Simulation summary

When gaseous AsO2 (name: arsenic dioxide) is calculated with ωB97X-D3(BJ), the As–O interatomic distance (central atom to ligand) is 1.622 angstrom and the angle O-As-O is 126 degrees.
When gaseous As(OEt)⁻ (doublet, anion of: ethoxoarsenic) is calculated with ωB97X-D3(BJ), the As–O interatomic distance is 1.864 angstrom.